Computed values

compound	space group	system	method	remark	result
bixbyite indium oxide	-	Na-for-In substitution, at the In site with 6 O neighbors (average distance 2.18 Å), spin moment 1 μB in the -1 charge state and 0 μB in the -2 charge state	r²SCAN	one charge is never the lowest (negative U); such values missed their lab check	effective phonon energy (charge -1, along the -1/-2 configuration coordinate) 24 meV; relaxation energy (charge -2, from the geometry of charge -1) 0.33 eV; Huang Rhys factor (charge -2, from the geometry of charge -1) 6.6; effective phonon energy (charge -2, along the -1/-2 configuration coordinate) 31 meV; emission width at 0 K (electron capture at charge -1) 0.33 eV
β-Si3N4	P63/m	Hf on Si's site next to Mg on Si's site, net spin 1 μB at charge +1 and 0 μB at charge 0, in a metastable form at charge 0	HISS	such values missed their lab check	effective phonon energy (charge +1, along the +1/0 configuration coordinate) 61 meV; relaxation energy (charge 0, from the geometry of charge +1) 1.04 eV; Huang Rhys factor (charge 0, from the geometry of charge +1) 14; effective phonon energy (charge 0, along the +1/0 configuration coordinate) 68 meV; emission width at 0 K (electron capture at charge +1) 0.67 eV